Computed values

Si on V's site in LiVO2(TeO3) (P212121) (in the growth that favours it most) was studied in r²SCAN with HSE06 band edges, where its midgap formation energy equals 1.62 eV.

Al2CO (R-3m) was studied in r²SCAN + SOC (remark: The undoped crystal's own electrons and holes change the coefficient by 10 μV/K or more up to 10¹⁸ per cm³ at 900 K, and the second set's often at heavier doping and lower temperature too. Those values hang on the gap, and on giving electrons and holes the same relaxation time. r2SCAN usually makes a gap too narrow. HSE06 gives these bands a gap of 1.76 eV), where its intrinsic charge-carrier density (n_i, 600 K) equals 5.2e+14 cm⁻³.

trigonal Fe2HfP2 (P-3m1) was studied in r2SCAN (remark: With all its spins parallel, the crystal lies 77 meV per spin above this order in r2SCAN, which is far more than in the model. So its spins don't follow the model, and none of these values can be relied on), where its paramagnetic Curie temperature θ_p equals -56 K.

Vanadium on the Zr site in cubic ZrSr6O8 (Fm-3m) was studied in r²SCAN with HSE06 band edges, where its 0–0 transition energy for hole capture starting from charge state 0 equals 2.91 eV, its relaxation energy for hole capture in charge state 0 equals 1.02 eV, its mean phonon energy of the q → q + 1 hole-capture transition with q = 0 equals 57 meV, its lower-bound Huang-Rhys factor for capture of a hole by the defect with charge 0 equals 17.8, its classical energy barrier for hole capture by multiphonon emission at charge 0 equals 0.87 eV and its PL peak position for radiative hole capture by the 0 charge state equals 1.89 eV.

Within r2SCAN, the 193Ir Mössbauer resonance in monoclinic IrY4SeS2 (P2/m) is found to have a Mössbauer quadrupole splitting of iridium of -1.96 mm/s, an Ir-site V_zz of -12.7 ×10²¹ V/m² and an asymmetry parameter of the electric field gradient at Ir of 0.06.

Within r²SCAN with HSE06 band edges, N on the O site (NO) in cubic Sc2CaO4 (Fd-3m) (under the most favorable growth conditions for the defect) is found to have a formation energy at the VBM for charge state +2 of -0.28 eV.

Sc2RuAu (P4/mmm) was studied in r2SCAN, where its Au-site V_zz equals -12.0 ×10²¹ V/m², its asymmetry parameter of the electric field gradient at Au equals 0.00, its absolute value of the nuclear quadrupole coupling constant of gold equals 159 MHz and its highest Au NQR frequency equals 79.4 MHz.

O vacancy in Bi14Mo5O36 (C2) (site 4c at 0.12 0.78 0.02) was studied in r²SCAN with HSE06 band edges (remark: further charges may be stable), where its (+/0) level's depth below the conduction band minimum equals 0.54 eV.